First-principles data

Al3PSb2 in P3m1, -1.6% uniaxial strain along [0001] by LC-ωPBE => calculated smallest direct gap 5.437 eV
Ba2SrSO6 in Fm-3m, cubic by DD-r2SCANH => calculated band gap 6.67 eV
Mg2SSe in I-42d by DFT (r2SCAN) => formation energy -1.56 eV per atom
ordered SnS0.25Se0.75 in Pmmm, orthorhombic by r2SCAN+SOC => formation energy -0.39 eV per atom
Ba2SrCd2 in P-3m1, on the lattice of Ba2SrIn2 by HISS+SOC => density of states within about 0.2 eV of the Fermi level 0.947 states/eV per atom
Ag2GaBS4 in I-4, tetragonal by DFT (r2SCAN) => lowest optical phonon at the zone centre (negative if imaginary) 33.96 cm⁻¹, mean lattice thermal conductivity at 300 K 1.088 W/(m K), lattice thermal conductivity across the c axis at 300 K 1.156 W/(m K), mean lattice thermal conductivity at 300 K with a single isotope of each element 1.095 W/(m K)
chalcopyrite CuInS2 in I-42d, tetragonal, ε_biax = +1% in the (001) plane by DFT-PBEsol => lowest optical phonon at the zone centre (negative if imaginary) 72.49 cm⁻¹
HgHf2Ti in P4/mmm, on the lattice of MgHf2Ti by DFT (LDA) => mean Fermi velocity 2.682 10⁵ m/s
BeTe in P4_2/mnm, tetragonal by PBEsol+D3(BJ) => volume 22.4 Å³ per atom
ZnSnBr6 in R-3 by DFT-PBEsol => hole mass (harmonic mean over directions) 0.501 m_e, shear modulus (Hill average) 14.16 GPa, Young's modulus (Hill average) 35.77 GPa, elastic constant C11 37.49 GPa, elastic constant C12 11.40 GPa
BeAg2SnTe4 in I-42m by v2-sregTM => density of states within about 0.2 eV of the Fermi level 0.108 states/eV per atom
NiAu4Ag in P4/mmm, tetragonal by DFT-PBEsol => lowest optical phonon at the zone centre (negative if imaginary) 50.23 cm⁻¹
CaAg4P2 in Cmmm, +1.6% biaxial strain in the (001) plane by DFT-PBEsol => volume 18.0 Å³ per atom
TiMoCu in P4/nmm, tetragonal, ε_biax = +1.5% in the (100) plane by PET-MAD-S 1.6 (machine-learned potential) => volume 14.8 Å³ per atom
Cd2PbZnSTe3 in Amm2, orthorhombic by DFT-PBEsol => formation energy -0.29 eV per atom
ordered KBr0.75Cl0.25 in Imm2, orthorhombic by DFT-PBEsol => formation energy -1.83 eV per atom